| Formula | Space group | Case | Theory | Remark | Result | measured |
|---|---|---|---|---|---|---|
| GaAl₂NP₂(100) | #119 | 3.7 Å film | GGA-PBE | - | ionization energy 5.08 eV | - |
| NbSiC₂ | #160 | point defect V_C× (next to 3 Nb and 1 Si), 28-atom cell, from the pure elements | r²SCAN | - | formation energy 0.83 eV | - |
| Ta₂WNb₂MoC₃N₃ | #8 | - | r²SCAN | - | mean distance from Nb to its 6 nearest neighbours 2.215 Å; mean distance from Mo to its 6 nearest neighbours 2.197 Å | - |
| MgCdSeS | Cm | - | GGA-PBEsol | - | density 4.062 g/cm³; mean distance to the nearest neighbour 2.509 Å; lattice constant a 15.27 Å; lattice constant b 4.170 Å; lattice constant c 7.215 Å; β of the conventional cell 118.2 ° | - |
| α-quartz silica(0001) | - | 14.7 Å film | HSE06@PBE | - | ionization energy 9.79 eV | SiO2 (amorphous): ionisation energy = 9.4 eV |
| titanium niobium aluminum carbide Ti₃NbAl₂C₂ | #156 | point defect B_C (next to 6 Ti), 1 in 8 | GGA-PBE | - | lattice constant a 3.082 Å; lattice constant c 13.87 Å; mean distance from the doped site to its 6 nearest neighbours 2.163 Å; change in volume per atom 0.905 % | - |
| cobalt hafnium zirconium silicide Co₄HfZrSi₄ | #12 | (010) surface, 5.5 Å film | WC | doubtful: it includes the strain energy of another functional's geometry | surface energy 2.94 J/m2 | - |
| In₅P₃AsSb | #160 | - | PET-MAD-S 1.6 (machine-learned potential) | - | lowest optical phonon at the zone centre (negative if imaginary) 30.73 cm⁻¹ | - |
| MgCdS2 | P3m1 | (11-20) surface, 6.2 Å film | GGA-PBE | - | mean distance to the nearest neighbour 2.437 Å; distance between the film's outermost nuclei 4.472 Å; shortest distance between two atoms 2.386 Å | - |
| CuAl2-type Ta2Ni | I4/mcm | (101) surface, 5.6 Å film | GGA-PBE | - | work function 3.68 eV | - |
| Bi₃SbTe₆ | - | point defect V_Te× (site 5 of 6) in a sheet, 20-atom cell | DFT-LDA | - | calculated widest gap near the Fermi level 0.404 eV; calculated gap between filled and empty levels 0.404 eV | - |
| aluminum gallium nitride AlGa₂N₃ | #44 | (100) surface, 4.7 Å film | HSE06@PBE | - | electron affinity 3.72 eV | - |
| ZnSnAsP(010) | #9 | 12.2 Å film | GGA-PBEsol | - | ionization energy 4.98 eV | - |
| cobalt gold silicide CoAuSi₂ | #31 | (010) surface, 5.5 Å film | GGA-PBE | - | work function 4.99 eV | - |
| InGaAlP3 | Imm2 | (010) surface, 7.9 Å film | HSE06@PBE | - | electron affinity 3.89 eV | - |
| WMo | C2/m | neutral W-on-Mo antisite (next to 4 Mo and 4 W), 24-atom cell | r²SCAN | - | mean outward shift of the defect site's first shell of neighbours 0.001 Å; largest shift of a host atom 0.002 Å | - |
| α-tin(110) | #227 | 14.1 Å film, hydrogen-capped | WC | doubtful: so small a gap may close between the k-points | calculated band gap 0.08 eV | bulk Sn (α (gray tin), Fd-3m): band gap = 0.0 eV (zero-gap) |
| scandium aluminum nitride Sc₃AlN₄ | #221 | - | GGA-PBEsol | - | volume 10.6 Å³/atom | - |
| β′-CuZn(110) | - | 12.5 Å film | DFT-LDA | - | calculated band gap 0.00 eV | bulk CuZn (Pm-3m): band gap = 0 eV (metallic, no gap) |
| tin magnesium titanium telluride SnMgTiTe₄ | #160 | 2D sheet, 1 layer | rev-vdW-DF2 | - | density of states within about 0.2 eV of the Fermi level 0.546 states/eV per atom; spin polarisation near the Fermi level 55.55 %; largest spin moment on one atom 0.485 μB | - |
| zinc blende gallium antimonide(110) | - | 13.0 Å film | GGA-PBEsol | - | surface energy 0.56 J/m2 | - |
| magnesium cadmium mercury sulfide Mg₂Cd₂HgS₅ | #160 | - | GGA-PBEsol | - | bulk modulus 60 GPa | - |
| Na₄H₃F(110) | #123 | 9.5 Å film | PBEsol+D3(BJ) | - | electron affinity 0.83 eV | - |
| Ru2FeSn | Fm-3m | (110) surface, 8.7 Å film | GGA-PBEsol | - | surface energy 2.06 J/m2 | - |
| SnAsSe₃ | #148 | 2D sheet, 2 layers | rev-vdW-DF2 | - | mean distance to the nearest neighbour 2.505 Å; height between the outermost atoms 10.48 Å; mean spacing of the layers 6.851 Å | - |
| WMoS₃Te | #31 | - | PBE+D3(BJ) | - | calculated smallest direct gap 1.234 eV | - |
| WC-type molybdenum mononitride(112̄0) | #187 | 5.7 Å film | rev-vdW-DF2 | - | work function 4.42 eV | MoN (phase not stated): work function = 5.33 eV (capacitor top electrode material) |
| KF (potassium fluoride) | #225 | (001) surface, 5.3 Å film | r²SCAN | - | ionization energy 6.31 eV | KF (Fm-3m): ionisation energy = 10.44 eV (photoelectric threshold) |
| titanium tantalum silicide TiTaSi₄ | #22 | point defect Nb_Ti, 1 in 6 | GGA-PBE | - | lattice constant a 4.815 Å; lattice constant b 8.354 Å; lattice constant c 8.637 Å; mean distance from the doped site to its 14 nearest neighbours 2.871 Å; change in volume per atom 0.339 % | - |
| rock-salt RbF | Fm-3m | (001) surface, 14.0 Å film | WC | - | electron affinity 0.76 eV | - |
| BaO₂ (barium peroxide) | #71 | point defect V_Ba×, under -1.6% of biaxial strain in the (100) plane, 24-atom cell, O-rich | GGA-PBEsol | - | formation energy 0.55 eV | - |
| B2 cobalt aluminide(110) | - | 8.0 Å film | EAM (force field) | - | surface energy 1.16 J/m2 | - |